Calculated properties

| crystal | space group | system | functional | calculated smallest direct gap [eV] |
|---|---|---|---|---|
| PtS₄Zr | C2/m | -1.6% uniaxial deformation along [001] | rVV10 | 0.676 |
| BiI₆Sb | - | two-dimensional crystal | HSE | 3.050 |